{"formula": "HfCl2", "sg": "P21/m", "xc": "r2SCAN+rVV10", "cohesive energy with SOC [eV per atom]": 4.78}
{"formula": "HfN2Zn", "sg": "P3m1", "xc": "r2SCAN", "cohesive energy with SOC [eV per atom]": 5.44}
{"formula": "HfY2Zn6", "sg": "P6/mmm", "xc": "r2SCAN", "cohesive energy with SOC [eV per atom]": 2.91}
{"formula": "H7IrRb2", "sg": "C2/c", "xc": "r2SCAN", "cohesive energy with SOC [eV per atom]": 2.79}
{"formula": "F5PtZn", "sg": "C2/c", "xc": "r2SCAN", "cohesive energy with SOC [eV per atom]": 3.41}
{"formula": "MgZnW2N4", "sg": "P-3m1", "xc": "r2SCAN", "cohesive energy with SOC [eV per atom]": 5.42}
{"formula": "AlIrZnZr", "sg": "F-43m", "xc": "r2SCAN", "cohesive energy with SOC [eV per atom]": 4.98}
{"formula": "K2TaF8", "sg": "P-1", "xc": "r2SCAN", "cohesive energy with SOC [eV per atom]": 4.55}
{"formula": "Hf3Rb4S14", "sg": "C2/c", "xc": "r2SCAN+rVV10", "cohesive energy with SOC [eV per atom]": 4.39}
{"formula": "RbTaSi3O9", "sg": "P-6c2", "xc": "r2SCAN", "cohesive energy with SOC [eV per atom]": 6.43}
{"formula": "OsCl3F", "sg": "Pmma", "xc": "r2SCAN+rVV10", "cohesive energy with SOC [eV per atom]": 3.58}
{"formula": "B2NaO6Ta", "sg": "R-3", "xc": "r2SCAN", "cohesive energy with SOC [eV per atom]": 6.54}